Calculated properties

At the LDA level, IrRh2 (Immm) shows a density of states within about 0.2 eV of the Fermi level of 1.126 states/eV per atom and a mean Fermi velocity of 4.961 10⁵ m/s.

At the HSE12s+SOC level, ZnGeSb (P-3m1, no. 164) shows a density of states within about 0.2 eV of the Fermi level of 0.138 states/eV per atom.